First-principles data

At the r2SCAN+D3(BJ)-ATM level, an atomically thin sheet of InGaSTe shows a heat of formation of -0.53 eV atom⁻¹.

At the PBEsol level, GaBNAs (P3m1) shows a heat of formation of -0.28 eV atom⁻¹.